Calculated properties

| Crystal | Space group | Theory | Highest spin magnetic moment among all atomic sites [μB] |
|---|---|---|---|
| Ca2MnI6 | P-31m | HISS | 4.755 |